Computed values

Formula & Symmetry & Case & Functional & Remark & Result \\
\hline
Bi$_5$AsSb$_2$Se$_4$Te$_8$ & Pm, No. 6 & - & rev-vdW-DF2 & - & orientationally averaged effective hole mass (harmonic average) 0.167 m₀ \\
Hf$_4$BC$_3$ & Pm-3m, No. 221 & neutral C interstitial (C$_{\mathrm{i}}$), 32-atom cell, from the pure elements & AM05 & doubtful: it includes the strain energy of another functional's geometry & defect formation enthalpy ΔH$_f$ 0.49 eV \\
RhCo$_4$ & P-6m2, No. 187 & Ru dopant on a Rh site (Ru$_{\mathrm{Rh}}$), 25% Ru & HSE & doubtful: the cell isn't fully relaxed & N(E) within ~0.4 eV of E$_F$ 0.347 states/eV per atom; spin polarization P close to the Fermi level -25.10 %; total spin moment per cell 36.11 Bohr magnetons; maximum local spin moment 2.300 Bohr magnetons \\
MnP-type platinum silicide(110) slab & - & 9.1 Å film & r2SCAN+SOC & doubtful: it includes the strain energy of another functional's geometry & surface energy 1.52 J/m² \\
Nb$_4$N$_5$ & I4/m, No. 87 & O dopant on a N site (O$_{\mathrm{N}}$) (5-fold site), 1 in 20 & r²SCAN & - & energy of substitution -1.94 eV \\
Ga12Al6O2N13As3 & P31m & middle pair & HSEsol & - & N(E) within ~0.4 eV of E$_F$ 0.090 states/eV per atom \\
spinel Mg$_2$VO$_4$ & - & Ti dopant on a vanadium site (Ti$_{\mathrm{V}}$), 1 in 4 & r²SCAN & - & N(E) within ~0.4 eV of E$_F$ 0.171 states/eV per atom; spin polarization P close to the Fermi level 99.90 %; total spin moment per cell 3 Bohr magnetons; maximum local spin moment 0.827 Bohr magnetons \\
GaAl2BN4 & I-4 & Zn substituting for Ga, 1 in 5 & N12 & - & total spin moment per cell 0.986 Bohr magnetons; maximum local spin moment 0.119 Bohr magnetons \\
Y$_4$Zn$_3$Sn(10-10) slab & R-3m, No. 166 & 5.8 Å film & WC & - & N(E) within ~0.2 eV of E$_F$ 1.062 states/eV per atom \\
VIn$_3$O$_6$ & R3, No. 146 & - & r²SCAN & - & ρ 6.730 g/cm3; average distance from each atom to its closest neighbor 2.067 Å; lattice constant a 5.415 Å; c-axis lattice parameter 14.32 Å; mean bond length at the In site for 6-fold coordination 2.198 Å; mean bond length at the V site for 6-fold coordination 2.049 Å \\
Sr3SiS & Imma & - & GGA-PBEsol & - & G$_{VRH}$ 14.20 GPa; isotropic Young's modulus in the Voigt–Reuss–Hill (VRH) scheme 37.46 GPa; highest Γ-point phonon frequency of the simulation cell 278.3 cm^-1; Poisson's ratio from the Hill-averaged bulk and shear moduli 0.319; longitudinal wave velocity of the polycrystalline aggregate 4.059 km s⁻¹; speed of sound (shear waves, polycrystal) 2.092 km s⁻¹ \\
ZrMnP & Pnma & (010) surface, 3.6 Å film & r²SCAN & doubtful & surface energy 2.01 J/m² \\
Mg$_7$Zn & P-6m2, No. 187 & neutral antisite Zn on the Mg sublattice (Zn$_{\mathrm{Mg}}$) (site 1 of 3), 48-atom cell & r²SCAN & - & mean outward NN displacement Δr around the defect -0.057 Å; maximum atomic displacement in the host lattice 0.133 Å \\
Sn$_2$Ge$_3$C & P3m1, No. 156 & N dopant on a C site (N$_{\mathrm{C}}$), 1 in 4 & GGA-PBEsol & - & energy of substitution -0.99 eV \\
Ga6Ge5 & R-3c & Al substituting for Ga, 1 in 36 & r²SCAN & - & lattice constant a 11.50 Å; c-axis lattice parameter 11.58 Å; doped-site bond distance d$_{avg}$, averaged over the 5 nearest neighbours 2.606 Å; ΔV$_{atom}$/V$_{atom}$ -0.019 % \\
Cd$_3$Zn$_3$S$_4$Se$_2$(100) slab & C2, No. 5 & 6.0 Å film & HSE & - & E$_{vac}$ − E$_{CBM}$ 3.54 eV \\
ZrCo$_4$Ge$_6$ & I-42m, No. 121 & - & PET-OMat-S (machine-learned potential) & - & atomic volume 15.0 Å³ per atom \\
Ag2GeS2Se & Cmc21 & - & PET-OMat-S (machine-learned potential) & - & atomic volume 24.2 Å³ per atom \\
ScBi$_2$InO$_6$ & R3, No. 146 & Cd dopant on a Sc site (Cd$_{\mathrm{Sc}}$), 14.3% Cd & GGA-PBEsol & doubtful: the moment doesn't fit the electron count, so bands are partly filled on this k-mesh & total spin moment per cell 0.590 Bohr magnetons; maximum local spin moment 0.030 Bohr magnetons \\
CrCuMn$_2$O$_4$F$_4$ & Immm, No. 71 & - & r2SCAN+rVV10 & - & magnetic moment per atom 0.92 Bohr magnetons per atom \\
CoTeBr & Pmmn, No. 59 & - & LDA & doubtful & N(E) within ~0.2 eV of E$_F$ 0.600 states/eV per atom \\
TiNiAl2 & P3m1 & - & EAM (force field) & - & elastic stiffness constant C$_{44}$ 22.35 GPa; Poisson's ratio from the Hill-averaged bulk and shear moduli 0.338; longitudinal wave velocity of the polycrystalline aggregate 5.297 km s⁻¹; speed of sound (shear waves, polycrystal) 2.622 km s⁻¹; elastic-constant Debye temperature T$_D$ 349.8 K \\
NiAs-type scandium monotelluride & - & Hf dopant on a Sc site (Hf$_{\mathrm{Sc}}$), 1 in 24 & HSE12s & - & N(E) within ~0.4 eV of E$_F$ 0.556 states/eV per atom \\
GeO2 & - & (001) film, about 10 Å thick, with Se for the outermost O & GGA-PBEsol & - & average distance from each atom to its closest neighbor 1.852 Å; thickness between the outermost atoms 10.93 Å; minimum distance d$_{min}$ from a substitution site to any atom in the rest of the slab 2.332 Å \\
ErTiSi & P4/nmm, No. 129 & - & HSEsol & - & calculated energy gap 0.00 eV \\
Nb3S & C2 & - & GFN1-xTB (tight binding) & - & N(E) within ~0.4 eV of E$_F$ 2.361 states/eV per atom \\
PdNiCu$_2$(11-20) slab & R-3m, No. 166 & 7.8 Å film & r²SCAN & - & N(E) within ~0.2 eV of E$_F$ 0.789 states/eV per atom; spin polarization P close to the Fermi level -48.82 %; maximum local spin moment 0.668 Bohr magnetons \\
Ru$_3$CoAl$_4$ & - & film, in (100) orientation,, about 8 Å thick ({110} on the underlying cubic axes), with Ni for the outermost Al & GGA-PBEsol & doubtful & average distance from each atom to its closest neighbor 2.437 Å; thickness between the outermost atoms 6.256 Å; minimum distance d$_{min}$ from a substitution site to any atom in the rest of the slab 2.389 Å \\
Li$_4$Sr$_3$Ge$_2$N$_6$ & C2/m, No. 12 & P dopant on a N site (P$_{\mathrm{N}}$) (5-fold site), 1 in 18 & HSE & - & energy of substitution 0.29 eV \\
AcFBrI & R3m, No. 160 & two-dimensional structure, 2 layers & rVV10 & doubtful & ionisation energy 6.64 eV \\
Rb2CaBr4 & C2/m & - & LDA & without LO-TO splitting & highest-frequency Γ mode without LO–TO splitting 221 cm^-1 \\
Mg4Ru2AlIn & C2/m & - & r²SCAN & - & N(E) within ~0.4 eV of E$_F$ 0.510 states/eV per atom; enthalpy of mixing ΔH$_{mix}$ from the P63/mmc end members Mg$_2$RuIn and Mg$_2$RuAl 1.431 meV/atom \\